Calculated properties

At the r2SCAN+rVV10 level, tetragonal Na₂TlPSe₄ in P4̄2₁c shows a field gradient Vzz (P) of -0.28 ×10²¹ V/m², a field gradient's asymmetry (P) of 0.00, a field gradient Vzz (Se) of 46.8 ×10²¹ V/m² and a field gradient's asymmetry (Se) of 0.18.